compound & symmetry & case & method & remark & result \\
\hline
SmCo9Si2 & #141 & - & DFT (r2SCAN) & 4f levels left out & calculated band gap 0.00 eV \\
Sb2Se2S & #62 & - & the study of doping limits (r2SCAN+rVV10, against HSE06's band edges) & - & p-type doping limit above the valence-band top 0.19 eV; n-type doping limit below the conduction-band bottom 0.34 eV; lower doping limit 0.19 eV \\
Ni2BiS & #51 & neutral Va_S defect, S-rich & DFT (r2SCAN) & - & formation energy 1.93 eV \\
calcium metatantalate & #62 & (010) surface & DFT (r2SCAN) & - & surface energy 1.10 J/m² \\